Simulation summary

compound; functional; remark; result
LiZn(111) (Fd-3m) covered by TaNi3(100) (Pmmn), lattice match 3; r2SCAN+rVV10; -; "work of separation 2.40 J m-2; shortest film–substrate distance 2.32 Å; ΔΦ (TaNi3 relative to LiZn) 2.09 eV"
SrZrO3(100) (Pm-3m) covered by AcOCl(001) (P4/nmm); r2SCAN+rVV10; -; "work of separation 0.663 J m-2; shortest film–substrate distance 2.82 Å; interfacial dipole shift 1.23 eV"
PbTiO3(100) (P4mm) covered by InSb(110) (F-43m); r2SCAN+rVV10; -; "work of separation 0.419 J m-2; shortest film–substrate distance 2.13 Å; interfacial dipole shift 0.0497 eV"
ZnS(110) (F-43m) covered by NiSi3P4(102) (I-42m); r2SCAN+rVV10; -; "work of separation 1.37 J m-2; shortest film–substrate distance 2.23 Å; interfacial dipole shift 0.772 eV"
RbYS2(0001) (R-3m) covered by V3B4(112) (Immm); r2SCAN+rVV10; this method failed a lab check: work of separation; work of separation 0.377 J m-2
NbTe4(100) (P4/mcc) covered by Ti(10-10) (P63/mmc); r2SCAN+rVV10; -; "work of separation 2.62 J m-2; shortest film–substrate distance 2.57 Å; ΔΦ (Ti relative to NbTe4) -0.895 eV"
P-3m1 Sb2Te(0001) on F-43m InAs(111)A; r2SCAN+rVV10; this method failed a lab check: work of separation; work of separation 0.500 J m-2
SrTiO3(100) (Pm-3m) covered by Bi2OS2(001) (P4/nmm); r2SCAN+rVV10; -; "work of separation 1.19 J m-2; shortest film–substrate distance 2.62 Å; interfacial dipole shift 0.256 eV"